hydroxylated m-HfO2(-111) slab with 2.3 singly coordinated and 2.3 bridge-bonded OH groups per nm² of surface, surface O atom (bonded to 3 Hf, and to Al of the adsorbate; 1.1 Å below the adsorbate-free surface's top heavy atom) beside intact adsorbed AlCl3, coverage 0.76 per nm² by r2SCAN on r2SCAN+rVV10 geometries → Bader atomic charge q(O) in the electronic ground state -1.46 e, net Bader charge of the core-ionized oxygen atom, core-hole charge included -0.88 e
alpha-quartz SiO2, C_i defect, charge +2 by DFT-r2SCAN (remark: metastable, as the same atoms form a lower defect) → net atomic charge from Bader analysis for one O atom 3.1 Å from the center of the defect -1.61 e, mean Bader charge on 2 Si atoms at 3.1 Å from the defect centre 3.21 e, net atomic charge from Bader analysis for one Si atom 3.3 Å from the center of the defect 3.23 e, net atomic charge from Bader analysis for one Si atom 3.5 Å from the center of the defect 3.23 e, net atomic charge from Bader analysis for one O atom 3.7 Å from the center of the defect -1.61 e, net atomic charge from Bader analysis for one Si atom 3.9 Å from the center of the defect 3.22 e
α-Al2O3, O_i-Ga_Al complex, charge 0, atom: O with 1 O at 1.46 Å and 2 Al at 1.84 to 1.91 Å, part of the defect by DFT-r2SCAN → ground-state q_Bader(O) -0.89 e, Δq_Bader(O) relative to the pristine bulk 0.79 e
monoclinic HfO2(001) film with TaN(001) top and bottom electrodes, O atom (bonded to 3 Hf at 1.96 to 2.22 Å; 3.6 Å into the monoclinic HfO2(001) from the electrode's outer plane) in a stack by DFT-r2SCAN (remark: one small model of the interface; the stack has a lower, rebuilt form) → net atomic charge of O from Bader analysis of the ground state -1.33 e, electron gain on the core-hole atom in bands within about 1 eV of the Fermi level 0.00
amorphous InGaZnO4 with 6.9 OH groups/nm², O atom (in Cl2HOZr; bonded to H and Zr, and to In of the surface) of the adsorbed product of the step O-ZrCl3* + H2O → O-ZrCl2(OH)* + HCl (earlier: ZrCl4 binds at O-H and loses Cl as HCl), coverage 0.86 per nm² by r2SCAN on r2SCAN+rVV10 geometries (remark: one small patch, and a learned potential made the glass; the surface is metastable, as it has a lower form; the product may have lower forms) → Bader atomic charge q(O) in the electronic ground state -1.33 e, net Bader charge of the core-ionized oxygen atom, core-hole charge included -0.82 e, extra electrons in the adsorbate's Bader volumes with the core hole relative to the ground state (overestimate of charge transfer) 0.23
Ru(0001) (clean surface), O atom (in Cl3OW; bonded to W, and to Ru of the surface) of reacted WOCl4 (split into Cl3OW (on Ru) and Cl (on Ru)), coverage 0.99 per nm² by r2SCAN on r2SCAN+rVV10 geometries (remark: other products may be lower) → Bader atomic charge q(O) in the electronic ground state -0.90 e, net Bader charge of the core-ionized oxygen atom, core-hole charge included -0.64 e, extra electrons in the adsorbate's Bader volumes with the core hole relative to the ground state (overestimate of charge transfer) 0.88
cubic Y2O3 (Ia-3), vacancy of O next to a vacancy of Y, charge -1, on the Y site with 6 O at 2.25 to 2.33 Å by DFT-r2SCAN → net atomic charge from Bader analysis for one O atom 3.5 Å from the center of the defect -1.48 e, 2-atom average QTAIM charge for the lower-valued of 2 kinds of O site 3.7 Å from the defect centre -1.49 e, O QTAIM charge (single atom, 3.7 Å from the defect centre, higher-valued of 2 site types there) -1.43 e, net atomic charge from Bader analysis for one Y atom 3.7 Å from the center of the defect 2.21 e, net atomic charge from Bader analysis for one Y atom 3.8 Å from the center of the defect 2.20 e, net atomic charge from Bader analysis for one Y atom 4.2 Å from the center of the defect 2.20 e
ZrHfO4 (#7), H_i-v_Zr complex, polar orthorhombic phase, Hf and Zr in alternate (001) planes, charge -3 by DFT-r2SCAN → net atomic charge from Bader analysis for one O atom 3.1 Å from the center of the defect -1.32 e, net atomic charge from Bader analysis for one Hf atom 3.2 Å from the center of the defect 2.65 e, net atomic charge from Bader analysis for one O atom 3.3 Å from the center of the defect -1.32 e, net atomic charge from Bader analysis for one Zr atom 3.3 Å from the center of the defect 2.66 e, net atomic charge from Bader analysis for one O atom 3.4 Å from the center of the defect -1.33 e, net atomic charge from Bader analysis for one Hf atom 3.4 Å from the center of the defect 2.65 e
baddeleyite (ZrO2), O_i defect, charge +2 by DFT-r2SCAN → net atomic charge from Bader analysis for one O atom 4.0 Å from the center of the defect -1.34 e, net atomic charge from Bader analysis for one O atom 4.1 Å from the center of the defect -1.34 e
orthorhombic Hf0.5Zr0.5O2 MIM structure with W(001) electrodes, O atom (bonded to 2 Zr at 2.10 to 2.13 Å and 2 Hf at 2.15 to 2.35 Å; 4.4 Å into the orthorhombic Hf0.5Zr0.5O2 from the electrode's outer plane that the polarization points away from) in a stack by DFT-r2SCAN (remark: one small model of the interface) → net atomic charge of O from Bader analysis of the ground state -1.39 e, electron gain on the core-hole atom in bands within about 1 eV of the Fermi level 0.00
single O atom inserted into amorphous Ir45Ta55, in one cell, at the highest saddle of the easiest endless path, with nearby atoms Ta 1.98, Ir 2.00, Ta 2.07, Ta 2.41 Å away by DFT-r2SCAN (remark: a learned potential made the glass) → O Bader charge -1.19 e, approximate partial molar volume of oxygen (per atom) 7.6 Å^3, greatest distance moved by a host atom (one of the iridium atoms) 0.80 Å
W(110) (clean surface), O atom (bonded to C, and to 2 W of the surface) of intact adsorbed MeCHO, coverage 0.88 per nm² by r2SCAN on r2SCAN+rVV10 geometries → Bader atomic charge q(O) in the electronic ground state -1.13 e, net Bader charge of the core-ionized oxygen atom, core-hole charge included -0.74 e, extra electrons in the adsorbate's Bader volumes with the core hole relative to the ground state (overestimate of charge transfer) 0.62
m-HfO2(010) with TiN(001) top and bottom electrodes and 3.7 additional O atoms per nm², O atom (bonded to 3 Hf at 2.00 to 2.08 Å; 3.1 Å from the defect's centre; 4.4 Å into the monoclinic HfO2(010) from the electrode's outer plane) at interstitial O (1.7 Å into the monoclinic HfO2(010) from the electrode's outer plane) in a stack by DFT-r2SCAN (remark: one small model of the interface; includes a wider rearrangement of the stack) → net atomic charge of O from Bader analysis of the ground state -1.33 e, electron gain on the core-hole atom in bands within about 1 eV of the Fermi level 0.00
4H-SiC(0001), with one OH on each top Si atom, surface O atom (bonded to Si, and to Si of the adsorbate; 0.1 Å above the adsorbate-free surface's top heavy atom) beside the adsorbed product of the step O-H* + SiMe3(NMe2) → O-SiMe3* + HNMe2, coverage 1.02 per nm² by r2SCAN on r2SCAN+rVV10 geometries (remark: an idealized termination; the product may have lower forms) → Bader atomic charge q(O) in the electronic ground state -1.64 e, net Bader charge of the core-ionized oxygen atom, core-hole charge included -0.94 e
TiB2 (#191), oxygen diffusing interstitially, at the highest saddle for diffusion within the (001) plane, O next to 2 B by DFT-r2SCAN → Bader charge on O -1.64 e, V_Bader(O) 8.1 Å^3
clean CoSi2(111) surface with Si–Co–Si trilayer termination, O atom (in C5MoO5; bonded to C; one of 5 alike) of reacted Mo(CO)6 (split into C5MoO5 (on Co and Si) and CO (on Co)), coverage 0.91 per nm² by r2SCAN on r2SCAN+rVV10 geometries (remark: other products may be lower) → Bader atomic charge q(O) in the electronic ground state -1.12 e, highest minus lowest initial-state O 1s core-level shift (CLS) among like atoms 0.31 eV
pristine p(2×2)-reconstructed Si(100) with buckled dimers, O atom (bonded to H and O) of intact adsorbed H2O2, coverage 0.85 per nm² by r2SCAN on r2SCAN+rVV10 geometries (remark: at best metastable, as a reacted form is lower; less sure, as electrons probably drifted into a level that the hole pulls down) → net Bader charge of the core-ionized oxygen atom, core-hole charge included -0.46 e, extra electrons in the adsorbate's Bader volumes with the core hole relative to the ground state (overestimate of charge transfer) 0.81
wurtzite ZnO, v_O-Ag_Zn complex, charge -1 by DFT-r2SCAN → mean Bader charge on 2 O atoms at 3.6 Å from the defect centre -1.27 e, mean Bader charge on 2 O atoms at 3.7 Å from the defect centre -1.28 e, mean Bader charge on 2 Zn atoms at 4.0 Å from the defect centre 1.27 e, mean Bader charge on 2 Zn atoms at 4.3 Å from the defect centre 1.27 e
sinoite (Si2N2O), v_N-Al_Si complex, charge 0 by DFT-r2SCAN → net atomic charge from Bader analysis for one O atom 2.0 Å from the center of the defect -1.63 e, mean Bader charge on 2 N atoms at 2.2 Å from the defect centre -2.32 e, net atomic charge from Bader analysis for one Si atom 2.2 Å from the center of the defect 2.29 e, net atomic charge from Bader analysis for one Si atom 2.4 Å from the center of the defect 2.36 e, net atomic charge from Bader analysis for one N atom 2.8 Å from the center of the defect -2.29 e, mean Bader charge on 2 Si atoms at 3.0 Å from the defect centre 3.13 e
Ir(111)-(2×2)-O (θ = 1/4, fcc sites), surface O atom (bonded to H, and to B of the adsorbate; 1.6 Å above the adsorbate-free surface's top heavy atom) beside reacted BH3 (split into B (on Ir and O), 2 × H (on Ir) and OH (with O from the slab, with no bond to the surface)), coverage 0.98 per nm² by r2SCAN on r2SCAN+rVV10 geometries (remark: other products may be lower) → Bader atomic charge q(O) in the electronic ground state -1.47 e, net Bader charge of the core-ionized oxygen atom, core-hole charge included -0.91 e
anatase TiO2, H_i-H_i complex, charge +2 by DFT-r2SCAN → mean Bader charge on 2 O atoms at 1.6 Å from the defect centre -1.33 e, mean Bader charge on 4 O atoms at 2.3 Å from the defect centre -1.18 e, mean Bader charge on 4 Ti atoms at 2.5 Å from the defect centre 2.32 e, mean Bader charge on 2 O atoms at 3.2 Å from the defect centre -1.18 e, mean Bader charge on 2 Ti atoms at 3.8 Å from the defect centre 2.33 e, mean Bader charge on 2 O atoms at 4.2 Å from the defect centre -1.15 e
bixbyite In2O3, Ca_In defect, charge -1, on the In site with 6 O at 2.18 Å by DFT-r2SCAN → mean Bader charge on 6 O atoms at 2.3 Å from the defect centre -1.31 e, mean Bader charge on 6 In atoms at 3.4 Å from the defect centre 1.92 e, mean Bader charge on 3 In atoms at 3.8 Å from the defect centre 1.92 e
GaAs(110) with one OH on each surface Ga atom and one H on each surface As atom, surface O atom (bonded to Ga, and to Si of the adsorbate; 0.1 Å below the adsorbate-free surface's top heavy atom) beside the adsorbed product of the step O-H* + SiMe3(NMe2) → O-SiMe3* + HNMe2, coverage 0.74 per nm² by r2SCAN on r2SCAN+rVV10 geometries (remark: the surface is metastable, as it has a lower form; the product may have lower forms) → Bader atomic charge q(O) in the electronic ground state -1.47 e, net Bader charge of the core-ionized oxygen atom, core-hole charge included -0.87 e
surface-fluorinated rutile GeO2(110) (5.6 F_t and 5.6 F_br per nm²), surface O atom (bonded to 3 Ge; 1.8 Å below the surface's top heavy atom; one of 12 alike) by r2SCAN on r2SCAN+rVV10 geometries → Bader atomic charge q(O) in the electronic ground state -1.27 e, net Bader charge of the core-ionized oxygen atom, core-hole charge included -0.77 e